Computed values

| crystal | case | functional | remark | net s spin on the atom (in its PAW sphere) [electrons] | net p spin on the atom (in its PAW sphere) [electrons] | net d spin on the atom (in its PAW sphere) [electrons] |
|---|---|---|---|---|---|---|
| amorphous In-Ga-Zn-O (In:Ga:Zn = 3:1:1) | In atom (neighbours O at 2.06, 2.11, 2.14, 2.16 and 2.20 Å; nearest metal In at 3.20 Å; 4.74 Å from the defect) at an O vacancy (charge +1; the missing O was bonded to 3 In and 1 Ga; nearest metals In at 1.9 Å, Ga at 2.0 Å, In at 2.7 Å, In at 2.7 Å and In at 3.6 Å) | HSE06 on r²SCAN geometries | a learned potential made the glass; this form is never the stable one in HSE06 | 0.003 | 0.001 | 0.001 |
| amorphous In-Ga-Zn oxide (In:Ga:Zn = 2:3:1) | In atom (neighbours O at 2.01, 2.08 and 2.10 Å; nearest metal In at 3.16 Å; 1.67 Å from the defect) with the most spin in its sphere at an O vacancy (charge +1; the missing O was bonded to 3 In; nearest metals In at 1.7 Å, In at 2.2 Å, In at 2.3 Å, Ga at 3.1 Å and Zn at 3.4 Å) | HSE06 on r²SCAN geometries | a learned potential made the glass; this form is never the stable one in HSE06 | 0.105 | 0.072 | 0.010 |